First-principles data

| Crystal | Symmetry | System | Functional | Remark | Emission FWHM at 0 K for electron capture in charge state +1 [eV] | PL FWHM (0 K, hole capture, initial charge 0) [eV] |
|---|---|---|---|---|---|---|
| 4H-SiC | - | B(C)-Mg(Si) complex, on the quasi-cubic site of C and the quasi-cubic site of Si, net spin 2 μB at charge +1 and 1 μB at charge 0, in a metastable form at charge 0 | hybrid DFT (HSE06) | one charge is never the lowest (negative U); such values missed their lab check | 0.35 | 0.37 |
| zinc-blende GaAs | F-43m | Tc on Ga's site, net spin 1 μB at charge +1 and 0 μB at charge 0 | HISS | such values missed their lab check | 0.11 | 0.10 |